tetragonal LaNiSn2Ge (I4mm) / DFT-r2SCAN / average volume per atom 22.2 A^3/atom
monoclinic BiSbTe3 (P2/m) / MACE-MPA-0+D3(BJ) (machine-learned potential) / average volume per atom 32.8 A^3/atom
rhombohedral EuNi3 (R-3m) / DFT-PBEsol / min. optical phonon freq. at Γ (imag. as negative) 67.08 cm⁻¹
trigonal ordered Al0.25Ga0.75SeF (P3m1) / rVV10 / average volume per atom 21.9 A^3/atom
HfTaO4 (I41md) / PBEsol+SOC / density of states within about 0.4 eV of the Fermi energy 0.457 states/eV per atom
monoclinic MgTiO3 (C2/m) / SCAN / calculated E_g^dir 4.359 eV; vs observed: MgTiO3 (R-3): band gap = 3.7 eV (298 K)
orthorhombic NbZrW (Imma), fixed NbVW cell / DFT-r2SCAN / mean nearest-neighbor separation 2.718 Å / mean Zr-site bond distance (CN = 6) 2.575 Å
tetragonal NaAlSiO4 (I-4) / DFT-PBEsol / bulk modulus K 57 GPa; vs observed: NaAlSiO4 (calcium ferrite type, Pnma): bulk modulus = 220 GPa (K' = 4.1, compression to 40 GPa)
BaHfSb2O8 (C2/m) / r2SCAN+D3(BJ)-ATM (remark: without LO-TO splitting) / ω_max(Γ) 860 cm⁻¹
rhombohedral ZnGePAs (R3m), at 2 GPa / DFT-r2SCAN / relative volume change -2.645 %
monoclinic BaP3 (C2/m), +3% (100) biaxial strain, out-of-plane dimension fixed / PET-OMat-S (machine-learned potential) / energy difference ΔE with respect to the unstrained lattice 12.30 meV per atom / ⟨σ_∥⟩ (tension positive) 2.369 GPa
tetragonal BiAlO3 (P4mm), at 5 GPa / DFT-PBEsol (remark: without LO-TO splitting) / ω_max(Γ) 726 cm⁻¹
orthorhombic CsNO2 (Amm2) / LAK (remark: doubtful) / harmonic mean of the directional hole effective masses 2.527 m0
tetragonal B2AsN (P-4m2), biaxially strained by +1% in the (001) plane / rev-vdW-DF2 / min. optical phonon freq. at Γ (imag. as negative) 309.5 cm⁻¹
cubic NbCo2Zn (Fm-3m), +2.4% (001) biaxial strain, out-of-plane dimension fixed / PBEsol+DMFT / long-time d-shell moment in the paramagnet (maximum over sites) 0.431 μB / maximum instantaneous local moment of a d shell 1.741 μB / m*/m_band 1.789
tetragonal ordered Ge0.5Si0.5O2 (I41md), +2% strain applied along the [110] axis / DFT-r2SCAN / energy difference ΔE with respect to the unstrained lattice 2.690 meV per atom / uniaxial normal stress (compression negative) 5.074 GPa